Computed values

Compound, Symmetry, Case, Method, Remark, ¹¹⁵In nuclear quadrupole coupling constant [MHz], Atomic spin population (Voronoi partitioning) [electrons]
bixbyite In2O3, Ia-3, "copper substitutional on indium (Cu_In), charge -1, spin 1/2, on the In site with 6 O at a mean 2.19 Å, about C2 symmetry, nucleus: In with 6 O at 2.13 to 2.23 Å, 3.72 Å from the atom with the most spin, mean of 2 alike", PBEsol on HSE06 geometries, -, 112, 0.001
InGaZnO4, P2/m, "sulfur substitutional on oxygen (S_O), Ga and Zn ordered in rows, charge +3, spin 1/2, on the O site with 3 In and 1 Zn at a mean 2.12 Å, about C1 symmetry, nucleus: In with 6 O at 2.14 to 2.23 Å, 4.22 Å from the atom with the most spin", PBEsol on HSE06 geometries, this charge is never the stable one, 177, 0.010